{"compound": "rhombohedral GeSi3", "space_group": "R3m, no. 160", "method": "PET-OMat-S (machine-learned potential)", "cell volume per atom [Å³ per atom]": 21}